First-principles data

formula & space group & method & remark & result \\
\hline
CdBe2Te3 & Cmc21 & r²SCAN & - & ΔHf -0.48 eV/atom \\
Ni(111) on NbN(110) (rock salt structure) & - & r2SCAN+rVV10 & - & angle of contact 58.1 degrees; interface spacing 2.09 Å \\
MoTe2/MoS2 bilayer & - & HSE06 with r2SCAN's spin-orbit shift & - & calculated energy gap of MoS2 2.07 eV; calculated energy gap of MoTe2 1.37 eV \\
Ta3Ti on amorphous SiO2 & - & r2SCAN with HSE06 band edges & a learned potential made the glass; doubtful & p-SBH 5.29 eV \\
AlGaSb2(001) with an IrSi overlayer & - & r²SCAN & - & interfacial energy 0.710 J m⁻² \\
cubic BaZrO3(100) grown on cubic InP(100), coincidence cell 2 & - & r2SCAN+rVV10 with HSE06 band edges & - & valence-band edge of BaZrO3 above that of InP -1.82 eV; conduction-band edge of BaZrO3 above that of InP 1.48 eV \\
Sb2Te3 on WS2 & - & r2SCAN+rVV10 & - & interfacial binding energy (Eb) 15.8 meV/Å²; interlayer separation 3.52 Å; interface dipole Δ -0.0379 eV \\
TaN(10-10) [P-6m2] on top of orthorhombic AlInN2(010) [wurtzite (10-10)] & - & r2SCAN+rVV10 & - & minimum distance across the interface d_min 1.93 Å; interface dipole Δ 2.11 eV \\
tetragonal Cs2HgO2(001) grown on cubic Mg2Ge(110) & - & r2SCAN+rVV10 with HSE06 band edges & - & valence-band edge of Cs2HgO2 above that of Mg2Ge -0.277 eV; conduction-band edge of Cs2HgO2 above that of Mg2Ge 2.71 eV \\
Sc0.6Ga0.4O1.5 in contact with 4H-SiC & - & r2SCAN with hybrid band edges & a learned potential made the glass & valence-band offset ΔEv (barrier for holes) 2.17 eV \\
bilayer MoCl3 & - & r2SCAN+rVV10 & - & work of separation 0.219 J m⁻²; shear stiffness Ks 11.4 GPa/nm; gap between the layers' outermost nuclei 2.66 Å \\
Nb6SnSb & Pm-3 & r²SCAN & - & calculated band gap Eg 0.00 eV \\